Calculations on YCu31O48 (space group R3) with r2SCAN+U yield a bulk modulus of 191 GPa.
Calculations on Ti₇Tl₂B₁₂ (space group P-6m2) with r²SCAN yield a magnetization M of 0.00 μ_B/atom.
With r2SCAN+rVV10, we obtain for Ca₃Ge₄S₇ (space group R3) a calculated density of 3.42 g/cm^3, an energy relative to competing phases of 117 meV atom⁻¹ and a crystal binding energy relative to isolated atoms of 4.30 eV per atom.
With DD-RSH-CAM with spin-orbit coupling, we obtain for LaBiAl₂O₆ (space group Cmc2₁) a calculated E_g^dir − E_g (DD-RSH-CAM) of 0.11 eV.
Calculations on NiPt₂P₆ (space group P-3) with r²SCAN yield a magnetization M of 0.00 μ_B/atom.
With r²SCAN, we obtain for V₃Re₄N₆ (space group P-6m2) a shear modulus of 247 GPa and an E-modulus of 609 GPa.
Calculations on Zr₈C₆Sb₅ (space group P2/m) with r²SCAN yield a calculated density of 6.42 g/cm^3, an energy relative to competing phases of 74 meV atom⁻¹, a crystal binding energy relative to isolated atoms of 6.22 eV per atom and a N(E_F) of 0.23 per eV per atom.
Calculations on LaTiSbO₆ (space group P-1) with r²SCAN yield a calculated density of 5.48 g/cm^3 and a crystal binding energy relative to isolated atoms of 5.97 eV per atom.
Calculations on the (001) surface of RbLaZn2Sb2O (space group P4/nmm) with r2SCAN+rVV10 yield a surface energy σ of 0.16 J/m².
With optB88-vdW, we obtain for Al₂Te₂Se (space group Cmc2₁) a calculated density of 4.24 g/cm^3 and an energy relative to competing phases of 28 meV atom⁻¹.
With r²SCAN, we obtain for Hf₅Si₃ (space group I4/mcm) a calculated density of 11.15 g/cm^3, an energy relative to competing phases of 87 meV atom⁻¹, a crystal binding energy relative to isolated atoms of 6.46 eV per atom and a N(E_F) of 0.48 per eV per atom. As measured, Hf5Si3 (Mn5Si3 type, P63/mcm) has a density of 10.83 g/cm³.
Calculations on Ba₁₂Sr₄Ca₇Mo₈O₄₅(BO₃) (space group P1) with HSE06 yield a calculated band gap of 1.36 eV.